* the gas-phase dissociative electron attachment e⁻ + HfF4(NMe3) → HfF3(NMe3)⁻ + F: B2GP-PLYP-D3(BJ)//ωB97X-D3(BJ) (remark: not checked against measurements) thermochemical threshold energy at 0 K 6.60 eV
* gas-phase reaction e + COBr → CBr + O⁺ + 2e: CCSD(T)//ωB97X-D3(BJ) (remark: not checked against measurements) thermochemical threshold energy at 0 K 21.01 eV
* the gas-phase dissociative electron attachment e⁻ + TeH(NHMe) → TeH⁻ + NHMe: ωB97M-V//ωB97X-D3(BJ) (remark: not checked against measurements) thermochemical threshold energy at 0 K -0.13 eV
* gas-phase DEA reaction MnCl₂ + e⁻ → MnCl⁻ + Cl: PBE0-D3(BJ)//ωB97X-D3(BJ) (remark: not checked against measurements) thermochemical threshold energy at 0 K 3.27 eV
* electron-induced dipolar dissociation of gaseous GeCl₃(NCO) into GeCl₃⁺ and NCO⁻: B2GP-PLYP-D3(BJ)//ωB97X-D3(BJ) (remark: not checked against measurements) thermochemical threshold energy at 0 K 8.90 eV
* gas-phase dissociative ionization e⁻ + GeMe2(CF3) → GeMe(CF3)⁺ + CH3 + 2 e⁻: PBE0-D3(BJ)//ωB97X-D3(BJ) (remark: not checked against measurements) thermochemical threshold energy at 0 K 10.81 eV
* the gas-phase dissociative ionization e⁻ + TeO(OH)2 → Te(OH)2 + O⁺ + 2 e⁻: B2GP-PLYP-D3(BJ)//ωB97X-D3(BJ) (remark: not checked against measurements) thermochemical threshold energy at 0 K 17.76 eV
* formation of the ZrCl₃(CO)⁺/Cl⁻ ion pair in electron collisions with free ZrCl₄(CO) molecules: r²SCAN-D4//ωB97X-D3(BJ) (remark: not checked against measurements) thermochemical threshold energy at 0 K 8.18 eV
* gas-phase dissociative electron attachment e⁻ + GeMe3(OAc) → GeMe2(OAc)⁻ + CH3: r²SCAN-D4//ωB97X-D3(BJ) (remark: not checked against measurements) thermochemical threshold energy at 0 K 1.37 eV
* the gas-phase dissociative electron attachment e⁻ + TiF4(OH2) → TiF4⁻ + H2O: ωB97M-V//ωB97X-D3(BJ) (remark: not checked against measurements) thermochemical threshold energy at 0 K -1.28 eV
* gas-phase dissociative electron attachment e⁻ + Se(NH2)(NEtMe) → Se(NH2)⁻ + NEtMe: r²SCAN-D4//ωB97X-D3(BJ) (remark: not checked against measurements) thermochemical threshold energy at 0 K 0.43 eV
* gas-phase ion-pair formation e⁻ + Ti(OMe)3(SMe) → Ti(OMe)3⁺ + SMe⁻ + e⁻: PBE0-D3(BJ)//ωB97X-D3(BJ) (remark: not checked against measurements) thermochemical threshold energy at 0 K 7.76 eV
* gas-phase dissociative ionization e⁻ + WO2Me2 → WO2Me + CH3⁺ + 2 e⁻: ωB97M-V//ωB97X-D3(BJ) (remark: not checked against measurements) thermochemical threshold energy at 0 K 13.28 eV
* gas-phase dissociative electron attachment e⁻ + Ta(tBu)Cl4 → Ta(tBu)Cl3⁻ (rearranged) + Cl: r²SCAN-D4//ωB97X-D3(BJ) (remark: not checked against measurements) thermochemical threshold energy at 0 K 2.49 eV
* the gas-phase dissociative electron attachment e⁻ + NSi2H6 → SiH3NSiH2 + H⁻, parent molecule: disilylaminyl radical: B2GP-PLYP-D3(BJ)//ωB97X-D3(BJ) (remark: not checked against measurements) thermochemical threshold energy at 0 K 1.09 eV
* gas-phase dissociative electron attachment e⁻ + GaCl(OEt) → GaCl + OEt⁻: CCSD(T)//ωB97X-D3(BJ) (remark: not checked against measurements) thermochemical threshold energy at 0 K -0.14 eV
* gas-phase ion-pair formation e⁻ + GeH2(py) → GeH(py)⁺ + H⁻ + e⁻, py: pyridine: B2GP-PLYP-D3(BJ)//ωB97X-D3(BJ) (remark: not checked against measurements) thermochemical threshold energy at 0 K 8.08 eV
* gas-phase dissociative ionization e⁻ + Ga(NMe2)2 → Ga(NMe2)⁺ + NMe2 + 2 e⁻: B2GP-PLYP-D3(BJ)//ωB97X-D3(BJ) (remark: not checked against measurements) thermochemical threshold energy at 0 K 8.50 eV
* gas-phase reaction e + GeClI → GeCl + I⁺ + 2e: CCSD(T)//ωB97X-D3(BJ) (remark: not checked against measurements) thermochemical threshold energy at 0 K 12.94 eV
* gas-phase ion-pair formation e⁻ + SeMe(SiH3) → SeMe⁻ + SiH3⁺ + e⁻: CCSD(T)//ωB97X-D3(BJ) (remark: not checked against measurements) thermochemical threshold energy at 0 K 9.47 eV
* gas-phase ion-pair formation e⁻ + MoMeF → MoMe⁺ + F⁻ + e⁻: CCSD(T)//ωB97X-D3(BJ) (remark: not checked against measurements) thermochemical threshold energy at 0 K 9.17 eV
* gas-phase dissociative electron attachment e⁻ + InHMe → InH⁻ + CH3: B2GP-PLYP-D3(BJ)//ωB97X-D3(BJ) (remark: not checked against measurements) thermochemical threshold energy at 0 K 0.81 eV
* the gas-phase dissociative electron attachment e⁻ + AuCl(CNMe) → Au(CNMe) + Cl⁻, CNMe: methyl isocyanide: PBE0-D3(BJ)//ωB97X-D3(BJ) (remark: not checked against measurements) thermochemical threshold energy at 0 K 1.28 eV
* dissociative electron ionisation of an isolated SnF(NH₂)₃ molecule into Sn(NH₂)₃⁺, atomic fluorine and 2 outgoing electrons: CCSD(T)//ωB97X-D3(BJ) (remark: not checked against measurements; a structure keeps a stray imaginary mode) thermochemical threshold energy at 0 K 11.70 eV